AlN(10-10), with one NH2 on each top Al and one H on each top N, band of the antisymmetric N-H stretch of hydrogen-bonded NH2 bonded to Al (one mode per cell) at the reacting site before the step N-H* + N-Hf(NH2)3* → (N)2Hf(NH2)2* + NH3 (earlier: HfCl4 binds at N-H and loses Cl as HCl, then NH3 replaces the grafted group's Cl with NH2, releasing HCl (three times)), 0.9 nm² cell | DFT (PBEsol) (remark: another conformer than in r2SCAN+rVV10) | harmonic wavenumber 3438 cm-1
monoclinic HfO2 in P2_1/c, defect pair of Si replacing Hf and a Hf vacancy, charge -3, C1 symmetry, local vibrational mode: the 3rd highest of 3, mainly a stretch of O-Si | HSE06 at r2SCAN's lattice (remark: its lab check passed, but had no case like this; may lie within the host's longitudinal optical band) | harmonic wavenumber 874 cm-1
β-Si3N4(0001) (NH2: 6.0 nm⁻², NH: 6.0 nm⁻²), band of the bend of NH bonded to Hf and Si (mixed with the motion of the slab's own bonds; one mode per cell) at the reacting site before the step N-Hf(NH2)(NMe2)2* + NH3 → N-Hf(NH2)2(NMe2)* + HNMe2 (earlier: Hf(NMe2)4 binds at N-H and loses NMe2 as HNMe2, then NH3 replaces the grafted group's NMe2 with NH2, releasing HNMe2), 1.5 nm² cell | r2SCAN+rVV10 (remark: such values missed their lab check in r2SCAN+rVV10) | harmonic wavenumber 967 cm-1
low-cristobalite SiO2(101) (single-silanol coverage: 4.9 nm⁻²), band of the Si-O stretch of O bonded to Hf and Si (mixed with the O-C stretch of CH2 bonded to C and O; one mode per cell) at the reacting site after the step O-H* + Hf(OEt)4 → O-Hf(OEt)3* + EtOH, 1.6 nm² cell | DFT (PBEsol) (remark: such values missed their lab check in r2SCAN+rVV10; the product may have lower forms) | harmonic wavenumber 1038 cm-1
amorphous InGaZnO4 with 6.9 OH per nm², band of the O-H stretch of OH bonded to two Zn (one mode per cell) at the reacting site before the step O-H* + SiH3(NiPr2) → O-SiH3* + HNiPr2, 1.2 nm² cell | DFT (PBEsol) (remark: such values missed their lab check in r2SCAN+rVV10; one small patch, and a learned potential made the glass) | harmonic wavenumber 3642 cm-1
monoclinic ZrO2 in P21/c, C on O's site next to Ge on Zr's site, charge +4, at a 3-fold site of O, C1 symmetry, local vibrational mode: the 3rd highest of 3 | r2SCAN meta-GGA (remark: its lab check passed, but had no case like this) | harmonic wavenumber 886 cm-1 | harmonic wavenumber (¹³C in place of ¹²C at the defect's C) 878 cm-1
adsorbate-free Si(100) with tilted dimers in a p(2×2) arrangement, band of the Mo-O stretch of O bonded to Mo and Si (one mode per cell) at the reacting site after the step MoO2Cl2 → MoO2Cl* + Cl*, 1.2 nm² cell | r2SCAN+rVV10 (remark: the product may have lower forms) | harmonic wavenumber 598 cm-1
clean (0001) surface of ruthenium, band of the bend of CH bonded to two C and Ru (mixed with the C-C stretch of CH bonded to two C and Ru; the 4th highest in wavenumber of 7 such; 6 modes per cell) at the reacting site after the step RuCp2 → Ru(C5H5)* + C5H5*, 1.0 nm² cell | r2SCAN+rVV10 (remark: such values missed their lab check in r2SCAN+rVV10; the product may have lower forms) | harmonic wavenumber (intensity-weighted mean) 1052 cm-1 | harmonic wavenumber with D in place of H 774 cm-1